[PBEsol on HSE06 geometries] a-SiO2/a-InGaZnO4 stack, model's 7 O atoms bonded to two Zn, one Ga and one In in the amorphous InGaZnO4 in a stack (remark: atoms' shifts narrowly missed their lab check; one small model of the interface): mean initial-state ΔBE(O 1s) relative to the a-InGaZnO4 interior average = 0.32 eV, min ΔE_B(O 1s, initial state) relative to the amorphous InGaZnO4 interior mean = -0.17 eV, max. initial-state O 1s BE shift (vs. mean BE inside the a-InGaZnO4) = 0.86 eV
[r2SCAN with a full core hole] low-density amorphous structure of InGaZnO4 at 5.53 grams per cubic centimetre, O atom (neighbours Ga at 1.86 Å (which has 4 O), Ga at 1.88 Å (4 O), In at 2.13 Å (5 O)), defect-free, quenched sample 4, 1 eV broadening, energy scale calibrated to ZnO's measured peak (remark: not checked against measurements; a learned potential made the glass): oxygen K-edge photoabsorption cross section at peak 1 of 2 = 1.20 Mb, O K-edge XAS peak cross-section (peak 2 of 2) = 1.25 Mb
[r²SCAN] Ge (germanium) (space group Fd-3m, cubic), in compression along [100], other stresses relaxed: ε_trans (⊥ load, ⊥ [010]) at ε_axial = −0.8% = 0.2 %, ε_trans (⊥ load, ⊥ [010]) at ε_axial = −2% = 0.5 %, ε_trans (⊥ load, ⊥ [010]) at ε_axial = −4% = 1.1 %, ε_trans (⊥ load, ⊥ [010]) at ε_axial = −6% = 1.8 %, ε_trans (⊥ load, ⊥ [010]) at ε_axial = −8% = 2.5 %, ε_trans (⊥ load, ⊥ [010]) at ε_axial = −10% = 3.3 %
[ωB97M-V/SMD//B3LYP-D4] Si-Ge bond breaking by HCl(aq) in SiGe modeled as a SiH2(GeH3)-GeH3 cluster, 3 further explicit waters, etchant at 1 mol/L, its parts already together, direct path with no adduct (remark: this method missed its lab check; no saddle was found, so a constrained structure stands in for it): electronic energy of the first transition state relative to the separated reactants (Si-Cl forms and Si-Ge breaks) = 83.6 kJ/mol